Simulation summary

Q: What does SevenNet-l3i5 (machine-learned potential) give for HgF in Fm-3m (remark: doubtful: it includes the strain energy of another functional's geometry)?
A: The total-energy difference E − E_I4/mmm is 298.1 meV per atom.

Q: What does LDA give for rock-salt SnTe in Fm-3m (remark: doubtful: it includes the strain energy of another functional's geometry)?
A: The total-energy difference E − E_I4/mmm is -87.28 meV per atom.

Task: estimate the PET-OMat-S (machine-learned potential) result for NbSn in Pm-3m.
Answer: total-energy difference E − E_I4/mmm 143.9 meV per atom

Task: estimate the HSE12s result for CaNi2Sb2 in P4/nmm (remark: doubtful: it includes the strain energy of another functional's geometry).
Answer: total-energy difference E − E_I4/mmm -3.64 meV per atom